Task: estimate the rev-vdW-DF2 result for the reaction Ru(cymene)(chd)* → Ru(cymene)* + chd* on Ru(0001) precovered with 5.7 CO per nm² (1.59 nm² cell, chd: 1,3-cyclohexadiene, cymene: p-cymene) (remark: this method missed its lab check on clean surfaces' barriers; the barrier may be too high, as the path starts above the reactants' lowest state; the path may rise further; any barrier to entering the layer is left out; only an estimate, as no saddle converged).
Answer: E_TS − E(gas-phase reactant) -0.51 eV

Q: What does r2SCAN-D4//ωB97X-D3(BJ) give for the product complex (PC) for the ligand exchange InH2(CH3)(g) + BH3(g) → InH3(g) + BH2CH3(g) (singlet state) (remark: not checked against measurements)?
A: The enthalpy minus the summed enthalpies of the isolated reactants, all at 298 K is -153.6 kJ mol⁻¹.

Q: What does r2SCAN ΔSCF on r2SCAN+rVV10 geometries give for an O atom (bonded to C, and to Zn of the surface; O-C 1.17 Å, O-surface Zn 2.27 Å) of intact adsorbed Mo(CO)6 on hydroxylated wurtzite ZnO(0001) (5.6 bridging OH/nm²) (surface concentration Γ = 0.92 nm⁻²) (remark: its lab check passed, but had no case like this; the slab has an unscreened polarization field; the slab's own field lowers the top's lines by roughly 0.2 eV against the substrate's; a bond of the surface opens)?
A: The binding energy E_b of the oxygen 1s level with respect to the vacuum level of the surface without adsorbates (calibrated to one measured line) is 536.13 eV, the O 1s chemical shift referenced to the substrate's own O 1s line is 2.86 eV and the initial-state contribution to the substrate-referenced oxygen 1s binding-energy shift is 2.43 eV.

Q: What does RPBE//rev-vdW-DF2 give for the reaction Zr(CH3O)(MeCp)2(CH3)* → Zr(MeCp)2(CH3)* + CH3O* on Si-terminated ZrSi2(021) (axes c < a < b) (remark: an earlier saddle may be higher; only an estimate, as no saddle converged)?
A: The intrinsic activation energy of the surface step, from the adsorbed reactant is 1.21 eV and the E_TS − E(gas-phase reactant) is 1.26 eV.

Q: What does r2SCAN+rVV10 give for the etch step *AlCl2 + HCl(g) → *AlCl2-Cl + H (on 1 O) (HCl splitting its H-Cl bond; once the site has reacted with 2 HCl) on bare amorphous Al2O3 (at a site with one Al that starts bonded to O at 1.84, O at 1.87, O at 1.90, Cl at 2.12 and Cl at 2.39 Å, 1.11 nm² cell) (remark: one patch of a glass that a learned potential made; charges from the smooth valence density)?
A: The net Bader charge on the atoms originating from the gas at the transition state is -0.07 e and the summed Bader partial charge of the atoms supplied by the gas (after reaction, before product desorption) is -0.11 e.

Q: What does RPBE//rev-vdW-DF2 give for the reaction AlH2(CH3)* → AlH(CH3)* + H* on Al/Ru-terminated RuAl(110) (remark: a bond is so stretched that an adsorbate may be little more than its pieces; the top lies below the separated reactants or products)?
A: The intrinsic activation energy of the surface step, from the adsorbed reactant is 0.03 eV.

Task: estimate the HISS result for Tc substituting for Ti (Tc(Ti)) in rutile titanium dioxide (overall spin moment 3 μB when the defect charge is -2, 4 μB when it is -3) (remark: a lower electronic state was found; depends on the cell's size; such values missed their lab check).
Answer: lattice relaxation energy in charge state -2, starting from the relaxed structure of charge state -3 1.11 eV, Huang–Rhys factor in charge state -2, starting from the geometry of charge state -3 15, effective phonon energy ħΩ in charge state -2, along the -2/-3 configuration coordinate 68 meV, lattice relaxation energy in charge state -3, starting from the relaxed structure of charge state -2 0.94 eV, Huang–Rhys factor in charge state -3, starting from the geometry of charge state -2 13 and effective phonon energy ħΩ in charge state -3, along the -2/-3 configuration coordinate 63 meV

Task: estimate the optB88-vdW//rev-vdW-DF2 result for the dissociation of adsorbed Rh(CH2CHCH2)(CO)2 into adsorbed Rh(CH2CHCH)(CO)2 and adsorbed H on the Si-terminated (011) surface of MnP-type RhSi (b < a < c setting) precovered with 20.2 Rh per nm² (lateral cell area: 1.58 nm²) (remark: the same calculation in rev-vdW-DF2 missed its lab check on clean surfaces' barriers; the barrier may be too high, as the path starts above the reactants' lowest state; it binds differently on the clean surface).
Answer: transition-state energy relative to that on the clean surface, both referenced to the gas phase -2.15 eV

Task: estimate the transition-state theory on r2SCAN+rVV10 result for an individual Ge atom on the (100) surface of W (remark: this method missed its lab check on barriers; the slab's magnetism may be an artefact; the prefactor is assumed, and may be tenfold off).
Answer: site-exchange rate per path with a top-layer atom, 25 °C 2.5e-27 s⁻¹, site-exchange rate per path with a top-layer atom, 100 °C 2e-19 s⁻¹, site-exchange rate per path with a top-layer atom, 250 °C 2.1e-10 s⁻¹ and site-exchange rate per path with a top-layer atom, 400 °C 2.1e-05 s⁻¹

Task: estimate the r2SCAN result for the N recoil in hexagonal gallium nitride (P6_3mc, #186) (B4 (wurtzite) structure, knock-on atom with 4 bonds to Ga, 192-atom box at 0 K, knock-on direction [-0.79 -0.21 1 -0.34], 40° from aiming at a first neighbour, Ga atom at forward distance 1.5 Å and lateral offset 1.2 Å, one simulation with 42.8 eV initial kinetic energy) (remark: not checked against measurements).
Answer: excess potential energy ΔE_pot over the pristine lattice at the trajectory's highest-energy snapshot 32.46 eV

Task: estimate the r2SCAN + transition-state theory result for vacant O site in amorphous In–Ga oxide (In:Ga = 3:1) (sample #6, 180 atoms) (remark: a learned potential made the glass; not checked against measurements; corrected for the glass's own relaxation).
Answer: log10 of the defect diffusivity in cm²/s, charge +2, 100 °C -18.5, log10 of the defect diffusivity in cm²/s, charge +2, 200 °C -14.6, log10 of the defect diffusivity in cm²/s, charge +2, 300 °C -12.1 and log10 of the defect diffusivity in cm²/s, charge +2, 400 °C -10.4

Task: estimate the PBEsol on r2SCAN geometries result for Ti substituting for Ni (Ti(Ni)) in cubic nickel disilicide (Fm-3m, #225) (Δμ_i ≤ 0 and vacancy E_f ≥ 0 as the only bounds on the rich limits, no limits from other compounds) (remark: not checked against measurements).
Answer: heat of solution of bulk titanium at the Ni-rich limit 2.02 eV and heat of solution of bulk titanium at the Si-rich limit 0.67 eV

Task: estimate the binary-encounter-Bethe (BEB) theory on G0W0 levels//ωB97X-D3(BJ) result for gaseous RhOF (name: fluorooxorhodium) (remark: not checked against measurements).
Answer: electron-impact TICS at 12 eV 0.155 Å², electron-impact TICS at 15 eV 0.966 Å², electron-impact TICS at 20 eV 2.72 Å², electron-impact TICS at 30 eV 5.17 Å², electron-impact TICS at 50 eV 7.45 Å² and electron-impact TICS at 70 eV 8.24 Å²

Task: estimate the r2SCAN result for an O atom (neighbours Zn at 1.89 Å (which has 4 O), Zn at 1.91 Å (4 O), Ga at 2.15 Å (4 O), In at 2.44 Å (4 O); 3.12 Å from the defect) at an O vacancy holding one H (charge -1; as H on metal; the missing O was bonded to 1 In, 1 Ga and 2 Zn; nearest metals Zn at 1.9 Å, Zn at 2.0 Å, Ga at 2.0 Å, In at 2.2 Å and Zn at 2.8 Å) in amorphous mixed oxide of indium, gallium and zinc in the atomic proportions 1:3:6 (remark: such values missed their lab check; a learned potential made the glass; it may ionize in a larger cell; metals trap two of the electrons, and in HSE06 such forms are almost never as stable as charge +1).
Answer: nuclear quadrupole coupling constant C_Q of ¹⁷O 3.19 MHz and electric-field-gradient (EFG) asymmetry η 0.49

Task: estimate the PBEsol result for a 3-atom Sb cluster on θ-TaN(0001), with a full layer of NH in the places of the next N (lowest heaped or upright form) (remark: an idealized termination).
Answer: minimum intra-cluster Sb-Sb bond length 2.73 Å, distance to the nearest surface H atom 2.79 Å, total Bader charge of the cluster -0.20 e, μ_spin(cluster), Hirshfeld 1.1 Bohr magnetons and binding energy of the cluster to the surface, relative to the free cluster in the same frozen geometry (positive if bound) 0.41 eV

Q: What does RPBE give for an O vacancy near the interface of HfO2/SiO2 on Si(001) (model 2) (0.5 Å into the amorphous SiO2 from interface 1, the upper (001) face of Si against SiO2, total charge 0, reaction: Si-Si + H2O → Si-OH + H-Si) (remark: one path at one site in one model; the bonds that change differ from those named; not checked against measurements)?
A: The activation energy of the forward reaction is 2.52 eV, the back-reaction barrier, E_b,rev is 1.99 eV and the ΔE = E_final − E_initial is 0.53 eV.

Q: What does r2SCAN+rVV10 give for a Zr atom (in C6H18N3Zr; bonded to 3 N, and to 3 N of the surface) of the adsorbed product of the step N-H* + Zr(NMe2)4 → N-Zr(NMe2)3* + HNMe2 on TiN(111) with a complete NH monolayer at the would-be N positions (surface concentration Γ = 1.08 nm⁻²) (remark: an idealized termination; the product may have lower forms)?
A: The minimum bond distance r_min(Zr–N) is 2.12 Å, the maximum Zr–N bond length is 2.13 Å, the shortest adsorbate–surface Zr–N distance is 2.21 Å, the longest Zr–N bond length to the surface is 2.49 Å and the vertical position with respect to the top non-H surface atom prior to adsorption is 1.7 Å.

Task: estimate the r2SCAN result for an O atom (bonded to 1 In and 3 Zn; 3.32 Å from the defect) at interstitial H (charge +1; as a hydroxyl; nearest metals Zn at 2.4 Å, Zn at 2.5 Å, Zn at 2.7 Å, In at 2.8 Å and Zn at 3.0 Å) in amorphous indium zinc oxide with an atomic In:Zn ratio of 1:3 (remark: such values missed their lab check; a learned potential made the glass).
Answer: nuclear quadrupole coupling constant C_Q of ¹⁷O 2.06 MHz and electric-field-gradient (EFG) asymmetry η 0.52

Task: estimate the r2SCAN result for C on O's site next to Ga on Zr's site in monoclinic ZrO2 (P21/c) (charge +3, at a 3-fold site of O, C1 symmetry, local vibrational mode: the highest of 3, an asymmetric O-C-O stretch) (remark: its lab check passed, but had no case like this).
Answer: harmonic isotopic shift Δν relative to ¹²C on ¹³C labeling of the defect's C atom -38.1 cm-1

Q: What does r2SCAN on r2SCAN+rVV10 geometries give for a surface Pt atom (bonded to H and 9 Pt, and to Si of the adsorbate; 0.2 Å above the adsorbate-free surface's top heavy atom) beside reacted SiH2I2 (split into SiH (on Pt), H (on Pt) and 2 × I (on Pt)) on bare Pt(111) (coverage 0.94 per nm²) (remark: other products may be lower)?
A: The atoms-in-molecules (AIM) charge on Pt in the ground state is -0.41 e and the Bader charge on core-ionised Pt, counting the hole's positive charge is -0.28 e.

Q: What does r2SCAN give for an O atom (bonded to 2 Ga and 1 Zn at 1.83 to 1.90 Å) in amorphous In-Ga-Zn oxide (In:Ga:Zn = 1:4:1) (defect-free, quenched sample 6) (remark: such values missed their lab check; a learned potential made the glass)?
A: The nuclear quadrupole coupling constant C_Q of ¹⁷O is 5.02 MHz and the electric-field-gradient (EFG) asymmetry η is 0.61.

Task: estimate the r2SCAN+rVV10 result for the reaction SnCl4(g) → SnCl3* + Cl* (dissociative adsorption) at the two atoms of one dimer (bare Ge and bare Ge) on otherwise Cl-terminated Ge(001)-(2×1) (lateral cell area of 2.56 nm²).
Answer: bond distance of the new Sn-Ge bond in the product state 2.66 Å and bond distance of the new Cl-Ge bond in the product state 2.16 Å

Q: What does RPBE on rescaled rev-vdW-DF2 geometries give for interstitial C in the subsurface of Al-terminated Al3Ta(110) (areal carbon concentration 1.4 nm⁻², lowest-energy configuration with the atom in the first 2.15 Å below the surface) (remark: the same calculation in rev-vdW-DF2 missed its lab check on pure metals)?
A: The energy of absorption of carbon with respect to gaseous CH4 minus 2 H2 (negative when exothermic) is 2.37 eV and the ΔE relative to on-surface C is -0.64 eV.

Q: What does LC-ωPBE-D3(BJ)/SMD//B3LYP-D4 give for the aqueous cleavage of the Si-N bond of Si(NH2)2(OH)-NHSiH3 (a cluster model of silicon nitride) by HF (4 further explicit waters, etchant at 1 mol/L, an alternative to the lowest path found, associative path) (remark: this method missed its lab check; ωB97M-V's Si-N barriers are far below those from measured etch rates)?
A: The largest free energy barrier at 25 °C measured from the reactants or any preceding minimum is 51.4 kJ mol⁻¹.

Q: What does PBEsol on HSE06 geometries give for Be substituting for Hf (Be(Hf)) in monoclinic hafnium oxide (P2_1/c, #14) (charge -1, spin 1/2, about C1 symmetry, nucleus: Hf with 7 O at 2.02 to 2.25 Å, 4.23 Å from the atom with the most spin) (remark: this charge is never the stable one; the isotropic part lacks core polarization)?
A: The isotropic hyperfine coupling constant of ¹⁷⁷Hf is 24.8 MHz and the ¹⁷⁷Hf dipolar HFC A_dip (A∥ = A_iso + 2A_dip) is 5.79 MHz.

Task: estimate the r2SCAN result for Pd substituting for Al (Pd(Al)) in cubic InAl3P4 (P-43m, #215) (atomically ordered alloy).
Answer: d_min(Pd–P), q = -2 2.38 Å and Pd displacement from the ideal lattice site, charge state -2 0.01 Å

Q: What does r2SCAN+rVV10//rev-vdW-DF2 give for the reaction AlH3(N(CH3)3)* → AlH2(N(CH3)3)* + H* on Al/Sc-terminated Al3Sc(111) precovered with 5.2 I per nm² (1.16 nm² cell) (remark: the same calculation in rev-vdW-DF2 missed its lab check on clean surfaces' barriers; the layer rearranges into a higher form than its reference, and a lower one may exist)?
A: The intrinsic activation energy of the surface step, from the adsorbed reactant is 0.15 eV.

Task: estimate the RPBE//rev-vdW-DF2 result for CHCCHCHCO(ads) → CHCCHCHC(ads) + O(ads) on the Ir(100) surface (remark: not checked against measurements).
Answer: ΔE_rxn (species adsorbed separately) 0.33 eV

Q: What does r2SCAN give for a Zn atom (bonded to 4 O; 3.41 Å from the defect) at an O vacancy (charge +2; the missing O was bonded to 1 In and 2 Zn; nearest metals In at 2.2 Å, Zn at 2.7 Å, Zn at 2.8 Å, Zn at 2.8 Å and Zn at 3.0 Å) in amorphous mixed oxide of indium, gallium and zinc in the atomic proportions 5:1:6 (remark: not checked against measurements; a learned potential made the glass; includes a lasting rearrangement of the glass; without the cell's charged background, about 0.2 eV higher per unit of positive charge; with the core hole its sign may differ)?
A: The initial-state Zn 1s core-level binding energy shift relative to the Zn average in the defect-free film is -0.20 eV and the defect-induced initial-state shift in the Zn 1s binding energy of the same atom is -0.16 eV.

Task: estimate the LAK on r2SCAN geometries result for a Zn atom (bonded to 4 O; 2.92 Å from the defect) at an O vacancy (charge +2; the missing O was bonded to 1 In and 3 Zn; nearest metals Zn at 2.1 Å, Zn at 2.3 Å, In at 2.6 Å, Zn at 2.9 Å and Zn at 2.9 Å) in amorphous In-Zn oxide (In:Zn = 1:2) (remark: such values missed their lab check; a learned potential made the glass).
Answer: ⁶⁷Zn NMR quadrupolar coupling parameter C_Q 23.8 MHz

Task: estimate the r2SCAN result for an In atom (bonded to 5 O; 2.54 Å from the defect) at interstitial H (charge -1; as a hydroxyl; nearest metals Zn at 2.4 Å, In at 2.5 Å, Zn at 2.6 Å, Zn at 3.0 Å and In at 3.0 Å) in amorphous mixed oxide of indium, gallium and zinc in the atomic proportions 2:1:2 (remark: such values missed their lab check, which had only other elements; a learned potential made the glass; it may ionize in a larger cell; metals trap two of the electrons, and in HSE06 such forms are almost never as stable as charge +1; includes a lasting rearrangement of the glass).
Answer: ¹¹⁵In quadrupolar coupling constant C_Q 190 MHz and electric-field-gradient (EFG) asymmetry η 0.48

Task: estimate the PBE0-D3(BJ) on r2SCAN+rVV10 geometries result for the reaction Zn-O + CH3OH → Zn-OCH3 + H-O of one molecule with one Zn-O bond in vitreous InGaZnO4 (for cleavage of one typical 2.01 Å bond between the Zn under attack (bound to 4 O) and the departing O (bound to 2 Zn and 2 In, at 107°, 118° and 127° to that bond)) (remark: a learned potential made the glass).
Answer: calculated gamma-point energy gap of the simulation cell before exposure to the molecule 3.42 eV